Calculated properties

CdTiTeO₆ (P312) by PET-OMAD-S+D3(BJ) (machine-learned potential) (remark: without LO-TO splitting) -> highest zone-center phonon frequency 658 cm-1
ordered BeHg₂Te₀.₅Se₂.₅ (Cm), (001)-plane biaxial strain: -4.5% by HSE06 hybrid DFT (remark: without LO-TO splitting) -> highest zone-center phonon frequency 545 cm-1